Calculated properties

r2SCAN on HSE06 geometries predicts that C_i in monoclinic gallia (charge +1, spin 1/2, about C1 symmetry, nucleus: Ga with 3 O at 1.82 to 1.86 Å and 1 C at 1.89 Å, 1.89 Å from the atom with the most spin) (remark: this charge is never the stable one) has a Voronoi spin population of the atom of 0.015 electrons.
B2GP-PLYP-D3(BJ)//ωB97X-D3(BJ) predicts that the gas-phase dissociative ionization e⁻ + AlMe2(iPr-amd) → AlMe2 + iPr-amd⁺ (rearranged) + 2 e⁻ (iPr-amd: N,N'-diisopropylacetamidinato) (remark: not checked against measurements) has a thermochemical threshold Eth(0 K) of 10.74 eV.
r²SCAN predicts that the (Zn_Ga + V_P) complex in zincblende gallium(III) phosphide (F-43m) (charge 0, atom: Ga with 3 P at 2.39 to 2.47 Å and 1 Ga at 3.07 Å, 2.0 Å from the defect) (remark: the vacancy's electrons may be shared out unevenly) has a Ga Bader charge q (ground state) of 0.52 e and a change in Ga Bader charge relative to the perfect crystal of -0.28 e.
r2SCAN+rVV10 gives one W adatom on W(110) with substitutional Zr at x = 0.25 in the first atomic layer (remark: this method missed its lab check on metal adatoms; the added element's arrangement is assumed) an atomic adsorption energy with respect to the isolated atom (negative means binding) of -6.898 eV.
r2SCAN ΔSCF predicts that an O atom (neighbours In at 2.02 Å (which has 5 O), In at 2.08 Å (5 O), In at 2.12 Å (6 O)) in amorphous In-Ga-Zn-O (In:Ga:Zn = 10:1:1) (melt-quench model no. 7, without defects) (remark: not checked against measurements; a learned potential made the glass) has an O 1s core-level shift (CLS) from the mean O binding energy in the pristine film of -0.60 eV.
HSE predicts that near-interface V_Ge in a SiO2/Si0.75Ge0.25(110) stack (Si0.75Ge0.25 strained to the Si lattice) (4.8 Å deep on the Si0.75Ge0.25 side of interface 1, site with 1 Ge and 3 Si bonds, EF = E_VBM(Si0.75Ge0.25), μ from Ge) (remark: one site in one model; a nearby site is lower; a lower state of another sort isn't counted; not checked against measurements) has a defect formation energy in charge state 0 of 3.44 eV.
r²SCAN predicts that a Ga atom (with a share of the trapped electrons; neighbours O at 1.83, 1.86 and 1.94 Å; nearest metal Ga at 2.39 Å; 1.69 Å from the defect) at an O vacancy (charge 0; the missing O was bonded to 2 Ga and 1 Zn; nearest metals Ga at 1.7 Å, Ga at 1.7 Å, Zn at 2.8 Å, Ga at 3.2 Å and Ga at 3.3 Å) in amorphous In-Ga-Zn-O (In:Ga:Zn = 1:3:2) (remark: a learned potential made the glass) has a Δns in the atomic sphere relative to the same atom without the defect of 0.08.
RPBE//rev-vdW-DF2 gives the reaction TiCpCl3(g) + 7/2 SiH4(g) → TiSi2(s) + CpH(g) + 3/2 SiCl2(g) + 13/2 H2(g) (remark: this method missed its lab check, putting depositions too far uphill) a reaction energy from total electronic energies of 2.71 eV, a ΔG_rxn (200 °C, each gas at 1 bar) of -0.08 eV, a ΔG_rxn (300 °C, each gas at 1 bar) of -0.61 eV and a ΔG_rxn (400 °C, each gas at 1 bar) of -1.15 eV.
LAK with a full core hole on r2SCAN geometries gives an O atom (neighbours Zn at 1.97 Å (which has 5 O), In at 2.05 Å (5 O), In at 2.13 Å (6 O)) in amorphous In-Ga-Zn-O (In:Ga:Zn = 4:1:1) (defect-free, melt-quenched sample 7, broadened by 1 eV, energy scale aligned to the experimental peak of ZnO) (remark: not checked against measurements; a learned potential made the glass) an O K-edge absorption cross section at the 1st of 3 peaks of 0.98 Mb, an O K-edge XANES peak height (absolute cross section, 2nd of 3 peaks) of 0.66 Mb and an O K-edge absorption cross section at the 3rd of 3 peaks of 0.45 Mb.
HSE predicts that H_i in cubic ordered Mg0.75Cd0.25Te (P-43m) (ordered alloy) (remark: a lower state may be missing; spin-orbit coupling matters here, and is left out; the host's gap may be too narrow) has an E(+/-) - E_VBM of 1.44 eV and an E_CBM - E(+/-) of 1.31 eV.
ωB97M-V/SMD//B3LYP-D4 gives the acid hydrolysis of the Si-O bond in Si(OH)3-OH by aqueous H3O⁺ (explicit solvation by 6 further H2O, 1 mol dm⁻³ etchant, by an associative mechanism) (remark: this method missed its lab check; in ωB97M-V/SMD it lies below a neighboring minimum, so is no barrier from that side; probably too high, as the hydronium must stay beside the bond) a ΔG at 25 °C from the separated reactants to the first transition state (Si–O bond formation with hydrogen transfer) of 58.5 kJ/mol and a free energy of the hydrogen-transfer transition state TS2 with respect to the isolated reactants at 25 °C of 57.7 kJ/mol.
HSE06 on r2SCAN geometries gives a Ga atom (bonded to 5 O; 2.89 Å from the defect) at interstitial H (charge +1; as a hydroxyl; nearest metals Zn at 2.4 Å, Ga at 2.6 Å, In at 2.7 Å, Ga at 2.9 Å and Ga at 3.3 Å) in amorphous In-Ga-Zn oxide (In:Ga:Zn = 1:4:1) (remark: such values missed their lab check; a learned potential made the glass) a quadrupole interaction constant C_Q of the ⁷¹Ga nucleus of 17.0 MHz.
transition-state theory on HSE06-D3(BJ)//r2SCAN+rVV10 gives the reaction AlMe3 → AlMe2* + Me* (dissociative adsorption) on bare InAs(110) (1.57 nm² cell) (remark: r2SCAN+rVV10 missed its lab check on barriers) a log10[k(100 °C)/s⁻¹], starting from the adsorbed state of 5.8, a log10[k(200 °C)/s⁻¹], starting from the adsorbed state of 7.4, a log10[k(300 °C)/s⁻¹], starting from the adsorbed state of 8.4 and a log10[k(400 °C)/s⁻¹], starting from the adsorbed state of 9.1.
r²SCAN gives an N vacancy with added 2 H near the interface of Al2O3 on GaN(0001) (4.1 Å into the GaN from interface 1, the Ga face, (0001), of GaN against Al2O3) (remark: one site in one model; shallow levels aren't counted) a stable charge state at the VBM of GaN of 3 e and a q (EF at GaN CBM) of 1 e.
ωB97M-V/SMD//B3LYP-D4 with 12 explicit outer waters and a learned potential's vibrations gives the aqueous conversion of [Bi(SO4)(OH)(H2O)6] (square antiprismatic, singlet, ligand bound by 1 sulfuryl O) to [Bi(SO4)(OH)(H2O)5] (pentagonal bipyramidal, singlet, ligand bound by 1 sulfuryl O) (balanced by liquid water; ligand, in any protonation state: sulfate) (remark: not checked against measurements; unsure by about 10 kJ/mol) a standard-state Gibbs free energy change (25 °C) of 4.0 kJ/mol.
a mean-field microkinetic model on r2SCAN+rVV10//rev-vdW-DF2 (worse than guessing on published processes) predicts that Al-terminated Ni2Al3(10-11) under thermal ALD of Ni2Al3 with CpNi(NO) and AlH(CH3)2 pulses in that sequence (doses: 10 Pa for 2 s then 100 Pa for 10 s, with 5 s purges) (remark: this model missed its lab check; growth from the precursor alone may be false; the model has no sink for the precursor's carbon, so any that stays limits growth; no growth of Ni2Al3, with solid AlN favoured; that may be false, as this functional puts deposition too far uphill; the co-reactant alone keeps depositing its own metal) has a net Al gain per ALD cycle at a substrate temperature of 100 °C of 0.00 atoms/nm² and a net Ni gain per ALD cycle at a substrate temperature of 100 °C of 0.00 atoms/nm².
GGA-PBEsol gives Si substituting for Ni at the metastable form of the coincidence interface of NiAl(110) with N-terminated wurtzite AlN(000-1) (one solute atom per 0.93 nm², matched at 8:11 surface cells, rotated by 12.4°, AlN strained by 3.7% and -2.7%) (remark: the same calculation in r2SCAN missed its lab check; an idealized interface, with no sites tried inside the AlN; the clean interface may be only metastable; the conductor would break within itself first; the fracture surfaces are metastable) a Rice-Wang strengthening energy per solute atom (positive = strengthening, negative = embrittling), solute remaining on the NiAl surface of -0.62 eV.
ωB97M-V/SMD//B3LYP-D4 gives the hafnium silicate model compound SiF3-OHf(OH)3 undergoing H3PO4-facilitated Si–O hydrolysis in water (3 additional explicit water molecules, 1 M etchant, associative pathway, not the lowest path found) (remark: this method missed its lab check; rough, as a constrained structure stands in for a saddle; the metal has fewer neighbors than in many solids, so may react far more easily than its film; the metal may hold too few waters; forms with a further bridge, which can be much lower, were left out) a Δ‡G at 25 °C (greatest increase from the reactants or any preceding local minimum) of 55.8 kJ/mol.
HSE06 (relaxed in HSE06) gives H at an interstitial site in amorphous In-Ge oxide (In:Ge = 5:1 at. ratio) (averaged over sites) (remark: a learned potential made the glass; not checked against measurements; in r2SCAN it would probably ionise first at some sites) an easiest single-hop barrier for hydrogen migration among the metal cations, charge state -1 of 0.80 eV.
r²SCAN predicts that a Ga atom (bonded to 4 O; 2.63 Å from the defect) at interstitial H (charge -1; as a hydroxyl; nearest metals Zn at 2.5 Å, Ga at 2.5 Å, Zn at 2.5 Å, Ga at 2.6 Å and Ga at 3.0 Å) in amorphous Ga-Zn-O with Ga:Zn = 1:1 (remark: such values missed their lab check; a learned potential made the glass; metals trap two of the electrons; includes a lasting rearrangement of the glass) has a quadrupole interaction constant C_Q of the ⁷¹Ga nucleus of -10.0 MHz and an EFG asymmetry parameter η of 0.30.
PBEsol on r2SCAN geometries gives Mn_i in hexagonal AlTa2C (P6_3/mmc) (remark: not checked against measurements) a heat of solution of Mn from bulk manganese of 2.07 eV.
rev-vdW-DF2//r2SCAN+rVV10 gives the ligand transfer F* + Al(CH3)3 → CH3* + AlF(CH3)2, which hands CH3 to a top Zn atom (originally bonded to 4 F and 1 O; already with 1 CH3 in place of as many F; already 4.5 Å from its original site) on fluorinated hexagonal wurtzite (P6_3mc) ZnO(10-10) with 11.9 F/nm² (lateral cell area of 1.34 nm²) (remark: not checked against measurements; the surface is metastable, as it has a lower form) a lowest bound-state energy found, referenced to the separated reactants of -2.10 eV and an energy of the separated products relative to the most strongly bound state found of 1.63 eV.
LAK on r2SCAN geometries predicts that a Zn atom (bonded to 4 O; 2.09 Å from the defect) at an O vacancy (charge +2; the missing O was bonded to 1 In, 1 Ga and 1 Zn; nearest metals Ga at 1.9 Å, Zn at 2.1 Å, In at 3.0 Å, In at 3.1 Å and In at 3.4 Å) in amorphous In-Ga-Zn-O (In:Ga:Zn = 1:2:1) (remark: such values missed their lab check; a learned potential made the glass; the structure isn't a minimum in HSE06; includes a lasting rearrangement of the glass) has a zinc-67 quadrupolar coupling C_Q of 34.5 MHz.
r2SCAN + Landauer transport predicts that the stack of N-terminated rock-salt TaN(111) (bottom) and fcc Rh(111) (top) (stack order bottom → top, 3:4 coincidence-lattice match, strained by at most 0.1%, twist angle 30° between consecutive crystals' close-packed rows) (remark: this method missed its lab check on sharp joins of pure metals; an idealized interface; a layer is distorted or partly rebuilt; it has moments that may be an artifact) has an area-specific resistance of 11.9 fΩ m², a mean electron reflection probability 1 − ⟨T⟩, incident from the bottom TaN lead of 95.2 %, an average electron reflection coefficient, incident from the top Rh of 96.3 % and a Landauer G/A of 0.08079 ×10¹⁵ S/m².